Calculated properties

Formula  Case  Functional  Remark  Ground-state spin multiplicity
gaseous MoBr3Cl  -  ωB97M-V//ωB97X-D3(BJ)  -  3
gaseous MoCl5(NHMe2)⁺  cation of: pentachloro(dimethylamine)molybdenum  ωB97M-V//ωB97X-D3(BJ)  a ground state's spin is unsure  1
gaseous VCl3(OtBu)  -  ωB97M-V//PBE0-D3(BJ)  -  2
gaseous CoH(NH2)(CO)2(NO)  -  ωB97M-V//ωB97X-D3(BJ)  spin-contaminated; a species has a lower, rearranged form  1
gaseous TaClBr2⁻  anion of: dibromochlorotantalum  ωB97M-V//ωB97X-D3(BJ)  -  4
gaseous Fe(CO)(NO)⁻  anion of: carbonyl(nitrosyl)iron  ωB97M-V//ωB97X-D3(BJ)  spin-contaminated  1
gaseous Ta(NtBu)(NEtMe)  name: (tert-butylimido)(ethylmethylamido)tantalum  ωB97M-V//ωB97X-D3(BJ)  -  1
gaseous SeI⁺  cation of: selenium monoiodide  ωB97M-V//ωB97X-D3(BJ)  -  3
gaseous BMeEt⁻  anion of: ethyl(methyl)boron  ωB97M-V//ωB97X-D3(BJ)  -  1
gaseous Si(NMe2)2(OiPr)⁺  cation of: bis(dimethylamido)(isopropoxo)silicon  ωB97M-V//ωB97X-D3(BJ)  -  1
gaseous XeF⁺  cation of: xenon monofluoride  ωB97M-V//ωB97X-D3(BJ)  -  1
gaseous V(OH)3⁺  cation of: trihydroxovanadium  ωB97M-V//ωB97X-D3(BJ)  -  2
gaseous W(SiCl(OSiH3)2)Cl4  -  ωB97M-V//ωB97X-D3(BJ)  -  2
gaseous WO2I⁻  anion of: iododioxotungsten  ωB97M-V//ωB97X-D3(BJ)  spin-contaminated  1
gaseous Mo(OH)2Cl2  -  ωB97M-V//ωB97X-D3(BJ)  -  3
gaseous ScCl  -  ωB97M-V//PBE0-D3(BJ)  spin-contaminated; a ground state's spin is unsure  1
gaseous As(O)H2⁺  cation of: dihydridooxoarsenic  ωB97M-V//ωB97X-D3(BJ)  -  1
gaseous SeO2(OH)⁺  cation of: hydroxodioxoselenium  ωB97M-V//ωB97X-D3(BJ)  -  1
gaseous La(SH)  name: (sulfanyl)lanthanum  ωB97M-V//ωB97X-D3(BJ)  spin-contaminated  1
gaseous VH2⁺  rearranged, cation of: vanadium dihydride  ωB97M-V//ωB97X-D3(BJ)  -  5
gaseous Ir(cyclo[CH2CH2CHCHCH2CHCHCH])(acac)  acac: acetylacetonate  ωB97M-V//ωB97X-D3(BJ)  -  2
gaseous RhMe(CO)2⁺  cation of: dicarbonyl(methyl)rhodium  ωB97M-V//ωB97X-D3(BJ)  -  2
gaseous CoBr2  -  ωB97M-V//PBE0-D3(BJ)  -  4
gaseous IrBr3⁺  cation of: iridium tribromide  ωB97M-V//ωB97X-D3(BJ)  a ground state's spin is unsure  4
gaseous Nb(SH)3  name: tris(sulfanyl)niobium  ωB97M-V//ωB97X-D3(BJ)  the neutral has a lower form  3
gaseous CH⁻  anion of: methylidyne  ωB97M-V//ωB97X-D3(BJ)  -  3
gaseous SiH(NEt2)2⁺  cation of: bis(diethylamido)hydridosilicon  ωB97M-V//ωB97X-D3(BJ)  -  1
gaseous Rh(OMe)  name: methoxorhodium  ωB97M-V//ωB97X-D3(BJ)  -  3
gaseous [Ag(NEt2)]2  -  ωB97M-V//PBE0-D3(BJ)  -  1
gaseous MoF2⁻  anion of: molybdenum difluoride  ωB97M-V//ωB97X-D3(BJ)  a ground state's spin is unsure  6
gaseous RuH2(CO)2⁺  rearranged, cation of: dicarbonyldihydridoruthenium  ωB97M-V//ωB97X-D3(BJ)  -  2
gaseous WH2⁺  rearranged, cation of: tungsten dihydride  ωB97M-V//ωB97X-D3(BJ)  -  6